crystal  space group  case  functional  substitutional energy [eV]
CaZnSbH  R$\bar{3}$m  Sb-site Te, 1-in-8 replacement  GGA-PBEsol  0.04